{"formula": "MnFe", "sg": "Pmma", "xc": "DFT-r2SCAN", "E_form [eV atom⁻¹]": 0.14}
{"formula": "tetragonal LaNRuSi", "sg": "P4/nmm", "xc": "DFT-r2SCAN", "E_form [eV atom⁻¹]": -1.22}
{"formula": "cubic Ni4ScSn", "sg": "F-43m", "xc": "DFT-r2SCAN", "E_form [eV atom⁻¹]": -0.38}
{"formula": "hexagonal Bi5HfLa3", "sg": "P6_3/mcm", "xc": "r²SCAN+rVV10", "E_form [eV atom⁻¹]": -0.99}
{"formula": "triclinic CuO4Sr", "sg": "P-1", "xc": "r²SCAN+U+rVV10", "E_form [eV atom⁻¹]": -1.32}
{"formula": "rhombohedral F48In7RhSc8", "sg": "R-3", "xc": "DFT-r2SCAN", "E_form [eV atom⁻¹]": -3.46}
{"formula": "orthorhombic PtSiTi", "sg": "Pnma", "xc": "BEEF-vdW", "E_form [eV atom⁻¹]": -0.95}
{"formula": "hexagonal CaHf3N4", "sg": "P6_3/mmc", "xc": "DFT-r2SCAN", "E_form [eV atom⁻¹]": -1.85}
{"formula": "monoclinic F5FeNa2", "sg": "C2/c", "xc": "DFT-HSE06", "E_form [eV atom⁻¹]": -2.81}
{"formula": "orthorhombic Ca2In", "sg": "Pnma", "xc": "DFT-PBEsol", "E_form [eV atom⁻¹]": -0.40}
{"formula": "monoclinic OSc2Se2", "sg": "C2/m", "xc": "DFT-HSE06", "E_form [eV atom⁻¹]": -2.50}
{"formula": "hexagonal Br2ORb4", "sg": "P-62m", "xc": "r²SCAN+rVV10", "E_form [eV atom⁻¹]": -1.61}
{"formula": "rhombohedral GaInO6Zn3", "sg": "R3m", "xc": "DFT-r2SCAN", "E_form [eV atom⁻¹]": -1.79}
{"formula": "triclinic Cd8IrTe12Zn3", "sg": "P1", "xc": "r²SCAN+rVV10", "E_form [eV atom⁻¹]": -0.39}
{"formula": "trigonal LiNb2Se4", "sg": "P-3m1", "xc": "DFT-r2SCAN", "E_form [eV atom⁻¹]": -1.14}
{"formula": "monoclinic In8Sc7Se16Y", "sg": "C2/m", "xc": "HSEsol", "E_form [eV atom⁻¹]": -1.36}
{"formula": "LaMoO4", "sg": "I41/a", "xc": "DFT-PBEsol", "E_form [eV atom⁻¹]": -2.66}
{"formula": "Y2HgO4", "sg": "C2/m", "xc": "DFT-r2SCAN", "E_form [eV atom⁻¹]": -2.90}
{"formula": "orthorhombic InTe3", "sg": "Cmcm", "xc": "rev-vdW-DF2", "E_form [eV atom⁻¹]": -0.13}
{"formula": "hexagonal GaLa3MnS7", "sg": "P6_3", "xc": "DFT-r2SCAN", "E_form [eV atom⁻¹]": -1.97}
{"formula": "orthorhombic MoO3", "sg": "Pbcn", "xc": "DFT-HSE06", "E_form [eV atom⁻¹]": -1.88, "observed": "MoO3 (molybdite, Pnma): formation enthalpy = -745.2 kJ/mol (298 K)"}
{"formula": "orthorhombic Co2Ga", "sg": "Pnma", "xc": "DFT-r2SCAN", "E_form [eV atom⁻¹]": -0.06}
{"formula": "ScSbSe3", "sg": "P21/m", "xc": "r²SCAN+D4", "E_form [eV atom⁻¹]": -1.11}
{"formula": "CoTi2O5", "sg": "Cmcm", "xc": "r²SCAN+U+rVV10", "E_form [eV atom⁻¹]": -2.80}
{"formula": "B2 ScCd", "sg": "Pm-3m", "case": "no spin", "xc": "DFT-r2SCAN", "E_form [eV atom⁻¹]": -0.33}
{"formula": "cubic Ga3RuY", "sg": "Pm-3m", "xc": "r²SCAN+rVV10", "E_form [eV atom⁻¹]": -0.64}
{"formula": "cubic Hf7O16W", "sg": "Fm-3m", "xc": "r²SCAN0", "E_form [eV atom⁻¹]": -3.56}
{"formula": "triclinic Al12O24Se2Sr7Ta", "sg": "P1", "xc": "DFT-r2SCAN", "E_form [eV atom⁻¹]": -3.10}
{"formula": "triclinic Ag15Ga16KS8Se24", "sg": "P1", "xc": "DFT-HSE06", "E_form [eV atom⁻¹]": -0.61}
{"formula": "Hf3GeN2", "sg": "P63/mmc", "xc": "DFT-r2SCAN", "E_form [eV atom⁻¹]": -1.44}
{"formula": "orthorhombic MgO5V2", "sg": "Cmcm", "xc": "DFT-r2SCAN", "E_form [eV atom⁻¹]": -2.73}
{"formula": "AgAlSiSe4", "sg": "I-4", "xc": "DFT-r2SCAN", "E_form [eV atom⁻¹]": -0.64}